DFT results

Within PBE, Al2Y3(100) (space group P42/mnm) (film thickness 12.4 Å) is found to have a surface energy of 1.19 J m-2.

C2TaTi(110) (space group P4/mmm) (film thickness 6.6 Å) was studied in PET-OMat-S (machine-learned potential), where its surface energy equals 1.46 J m-2.

Within LDA, Co2Fe3Pt(110) (space group P4/mmm) (film thickness 5.9 Å) is found to have a theoretical bandgap energy of 0.00 eV.

Li2O2Pd(010) (space group Immm) (film thickness 3.8 Å) was studied in PBE, where its mean distance to the closest neighbouring atom equals 1.936 angstrom, its slab thickness between the outermost nuclei equals 1.861 angstrom and its minimum atomic pair distance r_min equals 1.906 angstrom.